First-principles data

Cd₂Hg₃O₄ (space group C2/m, No. 12) was studied in r2SCAN, where its volume per atom equals 16.7 Å³ per atom. Within HSEsol, BaAg2S2 (space group P-3m1) is found to have a formation energy of -1.04 eV/atom. Ge₂TiV₂ (space group P4/mbm, No. 127) was studied in r2SCAN, where its calculated VBM–CBM gap equals 0.00 eV. Within r²SCAN0, Cs₂F₆LiY (space group Fm3̄m, No. 225) is found to have a calculated VBM–CBM gap of 11.04 eV.